First-principles data

Formula, System, Theory, Remark, Total energy relative to the perovskite end members (0.875 BaTiO3 + 0.125 CaTiO3) [meV per formula unit]
8-formula-unit BaTiO3 perovskite supercell with 1 Ca substituted for Ba, stress-free, GGA-PBEsol, not checked against measurements, 57.4